Compound; Symmetry; Functional; Result; expt.
T′-La438; -; r2SCAN+U; "theoretical density 6.87 g/cm3; energy relative to the most stable decomposition products 122 meV/atom"; -
tetragonal HfNb14O33; No. 115; r²SCAN; "theoretical density 5.29 g/cm3; energy relative to the most stable decomposition products 71 meV/atom; cohesive energy per atom 6.79 eV atom⁻¹; electronic DOS g(EF) 0.28 per eV per atom"; -
orthorhombic Na2VO3; No. 36; r2SCAN+U; "theoretical density 3.29 g/cm3; energy relative to the most stable decomposition products 30 meV/atom"; -
rhombohedral PtSb2Te5; No. 166; r2SCAN+rVV10; "theoretical density 7.41 g/cm3; energy relative to the most stable decomposition products 30 meV/atom; cohesive energy per atom 3.24 eV atom⁻¹; electronic DOS g(EF) 0.09 per eV per atom"; -
orthorhombic FeSbO4 (iron antimonate); No. 65; r2SCAN+U; theoretical density 6.01 g/cm3; FeSbO4 (rutile, P42/mnm): density = 6 g/cm³ (powder)
ScTeS; C2/m; r²SCAN; "theoretical density 4.12 g/cm3; cohesive energy per atom 4.61 eV atom⁻¹; electronic DOS g(EF) 0.103 per eV per atom"; -
ErCl3; I4/m; r2SCAN+rVV10; theoretical density 3.50 g/cm3; ErCl3 (C2/m): density = 3.77 g/cm³
LaPt4Ag; F-43m; r²SCAN; "theoretical density 15.31 g/cm3; energy relative to the most stable decomposition products -27 meV/atom; cohesive energy per atom 5.71 eV atom⁻¹; electronic DOS g(EF) 0.87 per eV per atom"; -
Sm2VO5; Pnma; r2SCAN+U; "theoretical density 6.36 g/cm3; energy relative to the most stable decomposition products -2 meV/atom"; -
trigonal KY2S3; No. 164; r²SCAN; "theoretical density 3.60 g/cm3; energy relative to the most stable decomposition products 10 meV/atom; cohesive energy per atom 5.20 eV atom⁻¹; electronic DOS g(EF) 0.24 per eV per atom"; -
hexagonal LiBeP; No. 186; r2SCAN+rVV10; "theoretical density 2.09 g/cm3; energy relative to the most stable decomposition products 73 meV/atom; cohesive energy per atom 3.61 eV atom⁻¹"; LiBeP (anti-PbFCl type, P4/nmm): density = 1.98 g/cm³
CrN2H2; P63/mmc; r2SCAN+rVV10; "theoretical density 3.83 g/cm3; energy relative to the most stable decomposition products 139 meV/atom; cohesive energy per atom 4.03 eV atom⁻¹"; -
cubic ordered Zr0.5Ti0.5Fe2; No. 216; r²SCAN; "theoretical density 7.11 g/cm3; energy relative to the most stable decomposition products 0 meV/atom; cohesive energy per atom 5.05 eV atom⁻¹; electronic DOS g(EF) 0.66 per eV per atom"; -
MnRuAl3; P3m1; r²SCAN; "theoretical density 4.87 g/cm3; energy relative to the most stable decomposition products 184 meV/atom; cohesive energy per atom 4.47 eV atom⁻¹; electronic DOS g(EF) 0.40 per eV per atom"; -
rhombohedral MgSc3Ti9N14; No. 146; r²SCAN; "theoretical density 4.76 g/cm3; energy relative to the most stable decomposition products 21 meV/atom; cohesive energy per atom 6.43 eV atom⁻¹; electronic DOS g(EF) 0.26 per eV per atom"; -
trigonal AsP; No. 156; r2SCAN+D4; "theoretical density 3.73 g/cm3; energy relative to the most stable decomposition products 65 meV/atom"; -